First-principles data

r²SCAN+U predicts that Ni2Co3Te3O16 (space group Cm) has a shear modulus of 62.6 GPa, a Young's modulus of 158 GPa, a Poisson ratio of 0.26, a density of 5.68 g/cm³, a hydrostatic bulk modulus of 102 GPa and a universal anisotropy index of 0.89. r2SCAN gives ScMgZr6 (space group Amm2) a shear modulus of 39.3 GPa, a Young's modulus of 102 GPa, a Poisson ratio of 0.29, a density of 5.49 g/cm³, a hydrostatic bulk modulus of 82.2 GPa and a universal anisotropy index of 0.06. r2SCAN predicts that GdV2Al20 (space group Fd-3m) has a shear modulus of 65.6 GPa, a Young's modulus of 162 GPa, a Poisson ratio of 0.23, a density of 3.55 g/cm³, a hydrostatic bulk modulus of 101 GPa and a universal anisotropy index of 0.05. r2SCAN predicts that CuInHfS3 (space group P21/m) has a shear modulus of 17.2 GPa, a Young's modulus of 45.3 GPa, a Poisson ratio of 0.31, a density of 5.74 g/cm³, a hydrostatic bulk modulus of 36.5 GPa and a universal anisotropy index of 5.7. r2SCAN predicts that TaNbCrFe (space group P4mm) has a shear modulus of 73.5 GPa, a Young's modulus of 196 GPa, a Poisson ratio of 0.33, a density of 10.9 g/cm³, a hydrostatic bulk modulus of 195 GPa and a universal anisotropy index of 0.59. r2SCAN gives CuMgP4O12 (space group C2/c) a shear modulus of 41.7 GPa, a Young's modulus of 104 GPa, a Poisson ratio of 0.24, a density of 3.20 g/cm³, a hydrostatic bulk modulus of 66.3 GPa and a universal anisotropy index of 0.70. r2SCAN gives La8Sn5Sb (space group I-4) a shear modulus of 27.0 GPa, a Young's modulus of 68.7 GPa, a Poisson ratio of 0.27, a density of 6.40 g/cm³, a hydrostatic bulk modulus of 50.0 GPa and a universal anisotropy index of 0.18. r²SCAN+rVV10 predicts that CuIn5Se4S4 (space group P-42m) has a shear modulus of 18.8 GPa, a Young's modulus of 48.6 GPa, a Poisson ratio of 0.29, a density of 4.98 g/cm³, a hydrostatic bulk modulus of 38.9 GPa and a universal anisotropy index of 1.3.